| Compound | Space group | Theory | Result |
|---|---|---|---|
| Ca3Au3Ga2 | Cmcm | r²SCAN | ħω_p 3.12 eV; root mean square (RMS) electron velocity on the Fermi surface 4.10 ×10⁵ m/s; resistivity–mean free path product (ρλ) 22.7 ×10⁻¹⁶ Ω m²; lowest free-carrier plasma energy 2.08 eV; ħω_p (max) 3.67 eV; resistivity–mean free path product along the best axis 16.2 ×10⁻¹⁶ Ω m² |
| C12H9F3N2Si | P-1 | r²SCAN+rVV10 | distance between the nearest hydrogen and carbon atoms 1.08 angstrom; N–N nearest-neighbor distance 1.26 angstrom; C–C nearest-neighbor distance 1.38 angstrom; distance between the nearest silicon and fluorine atoms 1.60 angstrom |
| Zr2FeGa3 | Cm | r²SCAN | ΔHf -0.49 eV atom⁻¹ |
| ordered CaSe0.5S0.5 | R-3m | HSE06 | calculated E_gap 3.08 eV |